compound; space group; system; theory; remark; net spin moment of the cell [μB]
UWB4; Cmmm; Zr substituting for U, 1 in 4; DFT-LDA; doubtful; 0.000